{"compound": "substrate-free Hf0.5Zr0.5O2 film with a thickness of 6 cation layers, cut parallel to the (001) plane of the polar Pca21 crystal", "system": "polar axis c, Hf and Zr in alternate planes, with 1 × (O²⁻ added on the positive face and O²⁻ taken off on the negative face) per 26 Å² cell, faces named by its polarization as cut", "method": "HSE06 on r²SCAN+rVV10 geometries", "remark": "not checked against measurements", "energy of the parent bulk crystal relative to the bulk monoclinic (P21/c) phase [meV per cation]": 67.1}